formula  system  theory  remark  O 1s core-level binding energy (CLBE, from the surface's pre-adsorption vacuum level, aligned to one measured peak) [eV]  O 1s BE shift from the substrate signal [eV]  O 1s BE shift from the substrate line (initial-state part only) [eV]  final-state (screening) contribution to the O 1s binding energy shift from the substrate line [eV]
bare (10-10) facet of hexagonal wurtzite ZnO  surface O atom (bonded to 3 Zn, and to B of the adsorbate; 0.1 Å above the adsorbate-free surface's top heavy atom) beside reacted BCl3 (split into BCl2 (on O and Zn) and Cl (on Zn)), coverage = 0.75/nm2  r²SCAN ΔSCF on r²SCAN+rVV10 geometries  its lab check passed, but had no case like this; other products may be lower  537.50  2.04  1.28  0.76